compound; space group; functional; formation energy [eV per atom]
Ta3NbZn4; I4mm; DFT-HSE06; 0.2